First-principles data

When interstitial Ti at the Frank partial of interstitial type in elemental silicon [Fd-3m, cubic] (Burgers vector 1/3⟨111⟩, line along ⟨110⟩, fault plane (111), core structure: 5/7 ring, with every atom fourfold, one defect per 15.4 Å of line) is calculated with DFT (r2SCAN), the nearest-neighbour distance of Ti in the bulk, charge state +1 is 2.47 Å, the net charge on the titanium atom from Löwdin population analysis, for the bulk defect with total charge +1 is 0.51 e and the Hirshfeld-projected atomic moment of titanium in the bulk for defect charge +1 is 1.41 Bohr magnetons.

When Ti on Si's site at the C core of the basal 90° Shockley partial in carborundum [P63mc, hexagonal] (4H polytype, Burgers vector 1/3⟨1-100⟩, line along ⟨11-20⟩, glide plane (0001), core structure: glide set, with the double-period reconstruction, one defect per 12.3 Å of line) is calculated with DFT (r2SCAN), the distance between Ti and its closest neighboring atom at the core, charge 0 is 1.96 Å, the net atomic charge of Ti at the dislocation core from Löwdin population analysis, charge state 0 is 1.19 e, the core-centre distance of the minimum-energy site, charge 0 is 0.7 Å and the ΔV/V (Voronoi) of its most favorable site in the clean core (q = 0) is 5.9 %.

When Ti on Ru's site at the prismatic ⟨a⟩ edge dislocation in elemental ruthenium [P63/mmc, hexagonal] (slip vector 1/3⟨11-20⟩, slip plane (1-100), dislocation line parallel to [0001], linear defect density 1 per 8.5 Å) is calculated with DFT-PBEsol, the Ti nearest-neighbour distance at the dislocation core is 2.62 Å, the Löwdin atomic charge of Ti at the dislocation core is 0.41 e, the core-centre distance of the minimum-energy site is 1.6 Å and the excess Voronoi volume of the lowest-energy site, evaluated in the undecorated dislocation core is 21.2 %.

When Ti on Rh's site at the 1/2⟨110⟩ 60° dislocation in Rh [Fm-3m] (Burgers vector 1/2⟨110⟩, line along ⟨110⟩, glide plane (111), one defect per 8.0 Å of line) is calculated with DFT-PBEsol, the Ti nearest-neighbour distance at the dislocation core is 2.55 Å, the Löwdin atomic charge of Ti at the dislocation core is 0.42 e, the core-centre distance of the minimum-energy site is 1.3 Å and the excess Voronoi volume of the lowest-energy site, evaluated in the undecorated dislocation core is 4.7 %.

We ran DFT (r2SCAN) on Ti on Zr's site at the I2 stacking fault on (0001) in Zr [P63/mmc] and found that its distance between titanium and its closest atom, for Ti on the site nearest the fault plane is 3.131 Å, its shortest interatomic distance to Ti at a site far from the fault is 3.131 Å and its relaxation volume Ω_rel in the bulk-like region distant from the fault is -6.1 Å³.